DFT results

Task: estimate the HSE06 result for CsLaHgS3 (Cmcm).
Answer: calculated smallest direct gap 2.96 eV, calculated band gap in the presence of spin-orbit coupling 2.92 eV and calculated lowest direct bandgap including spin-orbit interaction 2.92 eV

Task: estimate the HSE06 result for SrAcTcN4 (#11).
Answer: calculated smallest direct gap 3.09 eV, calculated band gap in the presence of spin-orbit coupling 2.96 eV and calculated lowest direct bandgap including spin-orbit interaction 3.09 eV

Q: What does r²SCAN+U+rVV10 give for NiTc2O8 (#12)?
A: The calculated smallest direct gap is 3.00 eV.

Q: What does HSE06 give for Ge2IF3 (C2221)?
A: The calculated smallest direct gap is 3.93 eV, the calculated band gap in the presence of spin-orbit coupling is 3.62 eV and the calculated lowest direct bandgap including spin-orbit interaction is 3.72 eV.